Calculated properties

At the transition-state theory on rev-vdW-DF2//r2SCAN+rVV10 level, the reaction MoO2Cl2 → MoOCl2* + O* at a full inhibitor layer of butylphosphonic acid (bound by BuPO3H2 → PC4H10O3* + ½ H2; 5.4 per nm²), less one molecule per cell, on bare Co(0001) surface (1.47 nm² surface unit cell, gas-phase pressure of 10 Pa) (remark: not checked against measurements; from a constrained structure, not a true saddle; the inhibitors move aside, over an unknown barrier; the product can fall back, so it assumes a further step that takes 1 s; the top may be a constrained point on the way into the layer; with estimated vibrations) shows a log10 of the site-normalised net rate (s⁻¹) at 250 °C, parallel reactions not considered of -7.7, a log10 of the site-normalised net rate (s⁻¹) at 400 °C, parallel reactions not considered of -9.0 and a log10 of the site-normalised net rate (s⁻¹) at 550 °C, parallel reactions not considered of -9.7.

At the transition-state theory on optB88-vdW//r2SCAN+rVV10 level, the reaction [CHO2]* + Mo(CO)6 → [CHO2]Mo(CO)5* + CO at a full inhibitor layer of HCOOH (bound by HCOOH → CHO2* + ½ H2; 5.6 per nm²), less one molecule per cell, on clean (100) surface of TiN (1.78 nm² surface unit cell, gas-phase pressure of 10 Pa) (remark: not checked against measurements; from a constrained structure, not a true saddle; its electronic state is in doubt; with estimated vibrations) shows a log10 of the site-normalised net rate (s⁻¹) at 150 °C, parallel reactions not considered of -9.5, a log10 of the site-normalised net rate (s⁻¹) at 250 °C, parallel reactions not considered of -8.1 and a log10 of the site-normalised net rate (s⁻¹) at 350 °C, parallel reactions not considered of -7.1.